Simulation summary

Compound  Space group  Case  Theory  Remark  ΔE (vs. I41/amd phase) [meV/atom]
scheelite-type YVO4  I41/a  -  SCAN  doubtful: it includes the strain energy of another functional's geometry  17.76
L11 AuCu  -  -  LDA  doubtful: it includes the strain energy of another functional's geometry  59.95
tetragonal LaVO₄ (lanthanum vanadate)  I4₁/a  initial space group I41/a  HSE03  doubtful: it includes the strain energy of another functional's geometry  40.62